Computed values

crystal & space group & case & functional & result \\
\hline
ScTe (scandium monotelluride) & P6$_3$/mmc, No. 194 & point defect Mn$_{\mathrm{Sc}}$, substitution level 1/16 & BEEF-vdW & density of states within about 0.4 eV of the Fermi energy 0.721 states/eV per atom; spin polarization around the Fermi energy -3.71 %; total magnetic moment per cell 4.4 μ_B; max. atomic spin moment m$_s$ 3.938 μ_B \\
In6GaP4As3 & P1 & neutral Ga-on-P antisite (site 1 of 4), 28-atom cell, from the pure elements & r²SCAN & formation energy 2.29 eV \\